First-principles data

DFT (r2SCAN) run on hexagonal ScCuAl [P-62m] finished: 3d-projected electron count per Sc site in the occupied bands = 1.9, barycentre of the filled part of the Sc 3d band referenced to the Fermi energy = -1.88 eV, 3d-projected electron count per Cu site in the occupied bands = 9.7, barycentre of the filled part of the Cu 3d band referenced to the Fermi energy = -3.67 eV, 3p-projected electron count per Al site in the occupied bands = 2.7, barycentre of the filled part of the Al 3p band referenced to the Fermi energy = -2.77 eV
DFT (r2SCAN) run on BaPd2Sn3 [C2/m] finished: 5p-projected electron count per Sn site in the occupied bands = 2.8, barycentre of the filled part of the Sn 5p band referenced to the Fermi energy = -3.02 eV
DFT (r2SCAN) run on TiRh5As [P4/mmm] finished: 4p-projected electron count per As site in the occupied bands = 3.4, barycentre of the filled part of the As 4p band referenced to the Fermi energy = -4.96 eV
r2SCAN+U run on MnSnSbO6 [C2/c] finished: 3d-projected electron count per Mn site in the occupied bands = 4.8, manganese 3d band centre (filled states only, valence band top at zero) = -3.62 eV, 5s-projected electron count per Sn site in the occupied bands = 0.6, tin 5s band centre (filled states only, valence band top at zero) = -6.80 eV, 5p-projected electron count per Sn site in the occupied bands = 0.9, tin 5p band centre (filled states only, valence band top at zero) = -4.31 eV
r2SCAN+rVV10 run on Nd2MoTe3O12 [Pnma] finished: 5d-projected electron count per Nd site in the occupied bands = 1.2, neodymium 5d band centre (filled states only, valence band top at zero) = -3.13 eV, 4d-projected electron count per Mo site in the occupied bands = 3.4, molybdenum 4d band centre (filled states only, valence band top at zero) = -4.32 eV, 5s-projected electron count per Te site in the occupied bands = 1.4, tellurium 5s band centre (filled states only, valence band top at zero) = -7.82 eV
r2SCAN+rVV10 run on monoclinic AgInHfTe3 [P21/m] finished: 5s-projected electron count per Te site in the occupied bands = 1.8, tellurium 5s band centre (filled states only, valence band top at zero) = -11.69 eV, 5p-projected electron count per Te site in the occupied bands = 4.4, tellurium 5p band centre (filled states only, valence band top at zero) = -3.18 eV
r2SCAN+rVV10 run on monoclinic Rb2ZnAsH [P21/m] finished: 4p-projected electron count per As site in the occupied bands = 4.7, arsenic 4p band centre (filled states only, valence band top at zero) = -0.86 eV, 1s-projected electron count per H site in the occupied bands = 1.6, hydrogen 1s band centre (filled states only, valence band top at zero) = -3.48 eV
r2SCAN+rVV10 run on K2PaU2Se6 [C2/m] finished: 5f-projected electron count per U site in the occupied bands = 3.1, uranium 5f band centre (filled states only, valence band top at zero) = -0.45 eV, 4p-projected electron count per Se site in the occupied bands = 4.6, selenium 4p band centre (filled states only, valence band top at zero) = -3.23 eV
DFT (r2SCAN) run on tetragonal CaZn4Si3 [P4/mmm] finished: 3d-projected electron count per Zn site in the occupied bands = 10, barycentre of the filled part of the Zn 3d band referenced to the Fermi energy = -8.07 eV, 3p-projected electron count per Si site in the occupied bands = 4.0, barycentre of the filled part of the Si 3p band referenced to the Fermi energy = -3.68 eV
DFT (r2SCAN) run on NdIr2Si2 [I4/mmm] finished: 5d-projected electron count per Nd site in the occupied bands = 2.3, barycentre of the filled part of the Nd 5d band referenced to the Fermi energy = -3.16 eV, 5d-projected electron count per Ir site in the occupied bands = 8.1, barycentre of the filled part of the Ir 5d band referenced to the Fermi energy = -3.79 eV, 3p-projected electron count per Si site in the occupied bands = 2.8, barycentre of the filled part of the Si 3p band referenced to the Fermi energy = -4.47 eV
r2SCAN+rVV10 run on monoclinic KTlIn2I4 [P2/m] finished: 3p-projected electron count per K site in the occupied bands = 6.0, potassium 3p band centre (filled states only, valence band top at zero) = -13.87 eV, 6s-projected electron count per Tl site in the occupied bands = 2.0, thallium 6s band centre (filled states only, valence band top at zero) = -4.78 eV, 6p-projected electron count per Tl site in the occupied bands = 1.0, 5s-projected electron count per In site in the occupied bands = 2.0
r2SCAN+U run on tetragonal TlGdCu2F8 [I422] finished: 6s-projected electron count per Tl site in the occupied bands = 1.9, thallium 6s band centre (filled states only, valence band top at zero) = -1.43 eV, 6p-projected electron count per Tl site in the occupied bands = 0.4, thallium 6p band centre (filled states only, valence band top at zero) = -3.48 eV, 5d-projected electron count per Gd site in the occupied bands = 0.9, gadolinium 5d band centre (filled states only, valence band top at zero) = -4.05 eV
DFT (r2SCAN) run on orthorhombic TaMnSi2 [Immm] finished: 5d-projected electron count per Ta site in the occupied bands = 4.2, barycentre of the filled part of the Ta 5d band referenced to the Fermi energy = -3.25 eV, 3d-projected electron count per Mn site in the occupied bands = 6.1, barycentre of the filled part of the Mn 3d band referenced to the Fermi energy = -2.32 eV, 3p-projected electron count per Si site in the occupied bands = 2.8, barycentre of the filled part of the Si 3p band referenced to the Fermi energy = -4.64 eV
DFT (r2SCAN) run on orthorhombic LaNi2In [Pmma] finished: 5s-projected electron count per In site in the occupied bands = 1.2, barycentre of the filled part of the In 5s band referenced to the Fermi energy = -5.90 eV, 5p-projected electron count per In site in the occupied bands = 2.1, barycentre of the filled part of the In 5p band referenced to the Fermi energy = -2.40 eV
r2SCAN+rVV10 run on IrV5Te12 [Cm] finished: 5d-projected electron count per Ir site in the occupied bands = 8.1, barycentre of the filled part of the Ir 5d band referenced to the Fermi energy = -3.08 eV, 3d-projected electron count per V site in the occupied bands = 3.9, barycentre of the filled part of the V 3d band referenced to the Fermi energy = -1.73 eV, 5s-projected electron count per Te site in the occupied bands = 1.9, barycentre of the filled part of the Te 5s band referenced to the Fermi energy = -11.23 eV
DFT (r2SCAN) run on GdY2Mg3ZnTl2 [Amm2] finished: 5d-projected electron count per Gd site in the occupied bands = 2.3, barycentre of the filled part of the Gd 5d band referenced to the Fermi energy = -1.53 eV, 4f-projected electron count per Gd site in the occupied bands = 7.0, barycentre of the filled part of the Gd 4f band referenced to the Fermi energy = -5.63 eV, 4d-projected electron count per Y site in the occupied bands = 2.2, barycentre of the filled part of the Y 4d band referenced to the Fermi energy = -1.49 eV
DFT (r2SCAN) run on Bi2PdO4 [P4/ncc] finished: 6s-projected electron count per Bi site in the occupied bands = 1.7, bismuth 6s band centre (filled states only, valence band top at zero) = -10.22 eV, 6p-projected electron count per Bi site in the occupied bands = 1.4, bismuth 6p band centre (filled states only, valence band top at zero) = -5.19 eV, 4d-projected electron count per Pd site in the occupied bands = 8.6, palladium 4d band centre (filled states only, valence band top at zero) = -2.91 eV
DFT (r2SCAN) run on monoclinic Li6Mg3Zn [P21/m] finished: 3d-projected electron count per Zn site in the occupied bands = 10, barycentre of the filled part of the Zn 3d band referenced to the Fermi energy = -7.08 eV
DFT (r2SCAN) run on MoCr22C6 [Fm-3m] finished: 4d-projected electron count per Mo site in the occupied bands = 5.2, barycentre of the filled part of the Mo 4d band referenced to the Fermi energy = -2.97 eV, 3d-projected electron count per Cr site in the occupied bands = 5.1, barycentre of the filled part of the Cr 3d band referenced to the Fermi energy = -2.35 eV, 2p-projected electron count per C site in the occupied bands = 3.4, barycentre of the filled part of the C 2p band referenced to the Fermi energy = -4.94 eV
DFT (r2SCAN) run on hexagonal La3Ni2Ga3 [P-62m] finished: 5d-projected electron count per La site in the occupied bands = 2.3, barycentre of the filled part of the La 5d band referenced to the Fermi energy = -2.13 eV, 4f-projected electron count per La site in the occupied bands = 0.2, barycentre of the filled part of the La 4f band referenced to the Fermi energy = -1.26 eV, 3d-projected electron count per Ni site in the occupied bands = 8.9, barycentre of the filled part of the Ni 3d band referenced to the Fermi energy = -1.77 eV
DFT (r2SCAN) run on orthorhombic Ca2Rh2CuSi3 [Amm2] finished: 4d-projected electron count per Rh site in the occupied bands = 8.5, barycentre of the filled part of the Rh 4d band referenced to the Fermi energy = -3.36 eV, 3d-projected electron count per Cu site in the occupied bands = 9.8, barycentre of the filled part of the Cu 3d band referenced to the Fermi energy = -3.54 eV, 3p-projected electron count per Si site in the occupied bands = 3.3, barycentre of the filled part of the Si 3p band referenced to the Fermi energy = -3.27 eV
r2SCAN+rVV10 run on triclinic C20H16N2O8 [P-1] finished: 2p-projected electron count per N site in the occupied bands = 3.5, nitrogen 2p band centre (filled states only, valence band top at zero) = -4.27 eV
DFT (r2SCAN) run on Ni3SnTe5 [P2/m] finished: 3d-projected electron count per Ni site in the occupied bands = 8.9, barycentre of the filled part of the Ni 3d band referenced to the Fermi energy = -2.36 eV, 5s-projected electron count per Sn site in the occupied bands = 1.7, barycentre of the filled part of the Sn 5s band referenced to the Fermi energy = -7.13 eV, 5p-projected electron count per Sn site in the occupied bands = 2.4, barycentre of the filled part of the Sn 5p band referenced to the Fermi energy = -3.31 eV
r2SCAN+rVV10 run on Ta2MoTe6 [Cm] finished: 5p-projected electron count per Te site in the occupied bands = 4.2, barycentre of the filled part of the Te 5p band referenced to the Fermi energy = -2.88 eV
r2SCAN+rVV10 run on triclinic C15H12N4O [P-1] finished: 2p-projected electron count per C site in the occupied bands = 2.7, carbon 2p band centre (filled states only, valence band top at zero) = -5.10 eV, 1s-projected electron count per H site in the occupied bands = 0.7, hydrogen 1s band centre (filled states only, valence band top at zero) = -5.73 eV, 2p-projected electron count per O site in the occupied bands = 4.1, oxygen 2p band centre (filled states only, valence band top at zero) = -4.79 eV
DFT (r2SCAN) run on monoclinic Zn2AsPO7 [Cm] finished: 3p-projected electron count per P site in the occupied bands = 1.1, phosphorus 3p band centre (filled states only, valence band top at zero) = -5.52 eV, 2p-projected electron count per O site in the occupied bands = 5.1, oxygen 2p band centre (filled states only, valence band top at zero) = -3.28 eV
DFT (r2SCAN) run on Ir2InB2 [I4/mmm] finished: 2p-projected electron count per B site in the occupied bands = 2.3, barycentre of the filled part of the B 2p band referenced to the Fermi energy = -6.22 eV
r2SCAN+rVV10 run on Ca2TeS [R-3m] finished: 5s-projected electron count per Te site in the occupied bands = 1.8, tellurium 5s band centre (filled states only, valence band top at zero) = -10.17 eV, 5p-projected electron count per Te site in the occupied bands = 5.4, tellurium 5p band centre (filled states only, valence band top at zero) = -1.69 eV, 3p-projected electron count per S site in the occupied bands = 5.4, sulfur 3p band centre (filled states only, valence band top at zero) = -2.65 eV
r2SCAN+rVV10 run on Cs2CdZnCl6 [Fm-3m] finished: 5p-projected electron count per Cs site in the occupied bands = 6.0, cesium 5p band centre (filled states only, valence band top at zero) = -5.70 eV, 4d-projected electron count per Cd site in the occupied bands = 10, cadmium 4d band centre (filled states only, valence band top at zero) = -6.82 eV, 3d-projected electron count per Zn site in the occupied bands = 10, zinc 3d band centre (filled states only, valence band top at zero) = -5.09 eV
r2SCAN+rVV10 run on tetragonal KPaSe2S [P4/mmm] finished: 3p-projected electron count per K site in the occupied bands = 6.0, potassium 3p band centre (filled states only, valence band top at zero) = -13.81 eV, 6d-projected electron count per Pa site in the occupied bands = 2.8, 5f-projected electron count per Pa site in the occupied bands = 1.7, protactinium 5f band centre (filled states only, valence band top at zero) = -1.74 eV, 4p-projected electron count per Se site in the occupied bands = 4.5
r2SCAN+rVV10 run on Sr2BiBr [R-3m] finished: 6s-projected electron count per Bi site in the occupied bands = 1.8, bismuth 6s band centre (filled states only, valence band top at zero) = -9.51 eV, 6p-projected electron count per Bi site in the occupied bands = 5.0, bismuth 6p band centre (filled states only, valence band top at zero) = -0.88 eV, 4p-projected electron count per Br site in the occupied bands = 5.7, bromine 4p band centre (filled states only, valence band top at zero) = -4.85 eV
DFT (r2SCAN) run on monoclinic Cu11Zn [P2/m] finished: 3d-projected electron count per Cu site in the occupied bands = 9.8, barycentre of the filled part of the Cu 3d band referenced to the Fermi energy = -3.08 eV, 3d-projected electron count per Zn site in the occupied bands = 10, barycentre of the filled part of the Zn 3d band referenced to the Fermi energy = -7.75 eV